When Pb4CdS5 (space group I4) is calculated with HISS, the calculated minimum direct band gap is 1.742 eV.
We ran DFT-r2SCAN on a neutral Te monovacancy (VTe) (next to 2 Ti and 1 Zr) in a sheet of Ti2ZrMoTe8 (24-atom simulation cell) (remark: not the ground state) and found that its electronic DOS in a window of about ±0.4 eV centered on the Fermi energy is 0.302 states/eV per atom, its spin polarization ratio near the Fermi energy is 25.82 %, its total magnetization of the cell is 6.04 Bohr magnetons and its largest atomic spin magnetic moment is 2.069 Bohr magnetons.
When the (110) surface of Zn3Al (space group P4/mmm) (5.9 Å film) is calculated with mBEEF (remark: doubtful: it includes the strain energy of another functional's geometry), the surface energy γ is 1.0 J m⁻².
We ran MGGAC on the (001) surface of AuAl8 (space group I4/mmm) (4.0 Å film) and found that its workfunction is 4.6 eV.
When the (11-20) surface of Co2NiAl3 (space group P3m1) (thickness t = 6.7 Å) is calculated with DFT-r2SCAN, the calculated band gap is 0.0 eV.
We ran r2SCANh on Pb at the In position (PbIn) (site 3 of 5) in ordered InP0.4Sb0.6 (space group Cm) (sublattice concentration 1/15) (remark: doubtful) and found that its total magnetization of the cell is 1 Bohr magnetons and its largest atomic spin magnetic moment is 0.059 Bohr magnetons.
When N substituting for O (site 1 of 3) in Y3O4Cl (space group Cmcm) (1 in 16) is calculated with DFT-r2SCAN, the calculated E_LUMO − E_HOMO is 1.493 eV.
We ran BEEF-vdW on a (100) thin film of Pd7Ni5 (thickness ≈ 11 Å) and found that its workfunction is 5.2 eV.